| compound | symmetry | system | method | remark | result |
|---|---|---|---|---|---|
| Ni3V2O8 | Cmce | Fe substituting for Ni (site 2 of 2), 1 in 6 | r²SCAN+rVV10 | - | M_tot per cell 14 μ_B; largest atomic spin magnetic moment 3.556 μ_B |
| stannite Cu2CdGeSe4 | I-42m | Hg substituting for Cd, 1 in 5 | r2SCAN meta-GGA | - | substitution energy 0.95 eV |
| triclinic In₂Sb₂Se₃Te₃ | P1, triclinic | atomically thin sheet, thickness 1 layer | HISS | doubtful | work function φ 5.74 eV |
| Hg5SeTe4 | Cm | (010) surface, 9.1 Å film | r2SCAN meta-GGA | - | shortest nearest-neighbor distance 2.597 angstrom |
| CoNiAu2Sn8 | I4/mmm | - | r²SCAN+rVV10 | doubtful | ΔE_mix vs. P4/mmm NiAuSn₄ and P4/mmm CoAuSn₄ -1.657 meV/atom |
| orthorhombic Sn₃SiGe | Imm2, orthorhombic | - | HSE06 hybrid DFT | - | calculated E_g 0.00 eV |
| BaCu2In | R-3m | (11-20) surface, 6.7 Å film | rev-vdW-DF2 | - | calculated E_g 0.00 eV |
| Cd2MnHgTe4 | Pmm2 | Bi substituting for Mn, 1 in 4 | r2SCAN meta-GGA | - | substitution energy 2.27 eV |
| monoclinic Mg₂Cd₃Te₅(1 0 0) surface | C2, monoclinic | slab thickness = 15.3 Å | DFT (PBEsol) | - | valence band maximum below the vacuum level 5.26 eV |
| hexagonal TeAsCl | P6₃mc, hexagonal | atomically thin sheet, thickness 1 layer | HISS | doubtful | EA 5.26 eV |
| ScO | R-3m | (11-20) surface, 13.1 Å film | r²SCAN+D3(BJ) | - | work function φ 2.67 eV |
| monoclinic Y₃Sc₅N₈ | Cm, monoclinic | - | BEEF-vdW | - | calculated energy gap between occupied and unoccupied states 0.114 eV |
| orthorhombic Pt₅ZnAl₂ | Cmmm, orthorhombic | - | r2SCAN meta-GGA | - | DOS near E_F (about ±0.4 eV) 0.197 states/eV per atom |
| tetragonal Ru₂Rh₉Pt | P4/mmm, tetragonal | neutral point defect Vac_Rh (site 4 of 4), supercell size: 48 atoms, reference: pure elements | r²SCAN+D3(BJ) | - | formation energy 2.03 eV |
| GaAl2NP2 | Imm2 | - | r²SCANh | - | volume 16.7 Å³/atom |
| Zr2PS2 | R-3m | I substituting for S, 1 in 14 | r²SCAN+D3(BJ) | - | DOS near E_F (about ±0.4 eV) 0.322 states/eV per atom |
| rhombohedral YSc₂N | R3̄m, rhombohedral | - | HSE06 hybrid DFT | doubtful: it includes the strain energy of another functional's geometry | E_form -0.91 eV/atom |
| Cs2Cd2OSe2 | C2/m | - | HISS+SOC | - | calculated E_g 2.84 eV |
| trigonal Ru₂BiO₆ | P3̄1m, trigonal | - | BLYP | - | calculated E_g 0.00 eV |
| orthorhombic PrPdGa(0 1 0) surface | Pnma, orthorhombic | slab thickness = 4.5 Å | DFT (PBEsol) | - | total magnetic moment per atom 0.80 μB per atom |
| Y3NiGa3Si2 | P31m | - | DFT-LDA | - | DOS near E_F (about ±0.4 eV) 0.436 states/eV per atom |
| MnIr3Al2 | P-3m1 | Ge substituting for Al, 1 in 12 | HSE06 hybrid DFT | doubtful | M_tot per cell 27.35 μ_B |
| trigonal Sr₂CN₂F₂(112̄0) surface | P3̄m1, trigonal | slab thickness = 6.0 Å | optB88-vdW | - | calculated E_g 2.42 eV |
| trigonal In₂PSb | P3m1, trigonal | neutral point defect Vac_In (site 5 of 6), supercell size: 36 atoms, reference: pure elements | r²SCAN+D3(BJ) | doubtful: it includes the strain energy of another functional's geometry | formation energy 2.00 eV |